Calculated properties

compound, space group, case, functional, remark, result
ordered Sn₀.₄Ge₀.₆, I4₁, -, DFT (PBEsol), -, DOS within ~0.4 eV of E_F 0.068 states/eV per atom
Zr₂PdGe₂, C2/m, "tin on the germanium site (next to 1 Ge, 3 Pd and 5 Zr), 1 out of 12", DFT (r2SCAN), -, DOS within ~0.4 eV of E_F 0.478 states/eV per atom
B₄CO₄(110) surface, I4̄, t_film = 8.1 Å, r²SCAN+D4, -, valence band maximum below the vacuum level 7.22 eV
MnRu₂As, Fm3̄m, "neutral ruthenium vacancy, pure-element reservoirs, 32-atom supercell", PET-OMat-S (machine-learned potential), -, energy of formation 0.08 eV
ScCu₂Si(001) surface, Cmcm, t_film = 12.6 Å, DFT (LDA), -, calculated band-gap energy 0.00 eV
La₂NTe(100) surface, P4/nmm, t_film = 9.4 Å, rMS-RPBEl, doubtful: it includes the strain energy of another functional's geometry, surface energy γ 0.53 J m⁻²
TiSnS₂Se₂(110) surface, Imm2, t_film = 15.3 Å, hybrid DFT (HSE06), -, calculated direct band gap 0.932 eV
NbPt₃Al₂(101) surface, P4/mmm, t_film = 13.7 Å, OFR2, -, workfunction 4.56 eV